compound & case & functional & remark & 2D stress along the metal-oxygen chain axis (positive if tensile) [N/m] & 2D stress along the halogen-bridged axis (positive if tensile) [N/m] \\
\hline
an NbOI2-type monolayer of NbOBr2 & at -2% strain along the halogen-bridged axis with the other axis held, relaxed from a polar start & PBEsol & not checked against measurements & -0.08 & -1.38 \\
ML NbOCl$_2$ (structure type: NbOI$_2$) & at +4% strain along the metal-oxygen chain axis with the other axis held, relaxed from a polar start & r2SCAN+rVV10 & not checked against measurements & 3.25 & 0.23 \\